Compound  Space group  Theory  Result
monoclinic HgCrSeO₆  C2, No. 5  r²SCAN  field gradient Vzz (Hg) -12.3 ×10²¹ V/m²; field gradient's asymmetry (Hg) 0.67; quadrupole coupling size (Hg) 115 MHz; highest NQR line (Hg) 61.7 MHz
CaAu4Zn9  I4/mcm  r²SCAN  field gradient Vzz (Au) -11.3 ×10²¹ V/m²; field gradient's asymmetry (Au) 0.01
orthorhombic Cu₁₄AuSn  Amm2, No. 38  r²SCAN  field gradient Vzz (Au) -10.1 ×10²¹ V/m²; field gradient's asymmetry (Au) 0.48; quadrupole coupling size (Au) 133 MHz; highest NQR line (Au) 69.1 MHz
orthorhombic Ce₃NiPt₂Pb₂Sn  Amm2, No. 38  r²SCAN  field gradient Vzz (Ni) 1.75 ×10²¹ V/m²; field gradient's asymmetry (Ni) 0.18; quadrupole coupling size (Ni) 6.85 MHz; highest NQR line (Ni) 3.44 MHz; field gradient Vzz (Pt) 36.1 ×10²¹ V/m²; field gradient's asymmetry (Pt) 0.34
monoclinic Li₂CaOsO₆  P2₁/c, No. 14  r²SCAN  field gradient Vzz (Os) 13.7 ×10²¹ V/m²; field gradient's asymmetry (Os) 0.11; quadrupole coupling size (Os) 285 MHz; highest NQR line (Os) 143 MHz
tetragonal BaMg₂PdGa  P4/mmm, No. 123  r²SCAN  field gradient Vzz (Ba) -0.04 ×10²¹ V/m²; field gradient Vzz (Mg) -3.78 ×10²¹ V/m²; field gradient's asymmetry (Mg) 0.24; quadrupole coupling size (Mg) 18.2 MHz; highest NQR line (Mg) 5.40 MHz
tetragonal Pt  I4/mmm, No. 139  r²SCAN  field gradient Vzz (Pt) -0.80 ×10²¹ V/m²; field gradient's asymmetry (Pt) 0.00
Tl2Hg2PaI6  C2/m  r2SCAN+rVV10  field gradient Vzz (Hg) -3.43 ×10²¹ V/m²; field gradient's asymmetry (Hg) 0.84; quadrupole coupling size (Hg) 32.1 MHz; highest NQR line (Hg) 17.9 MHz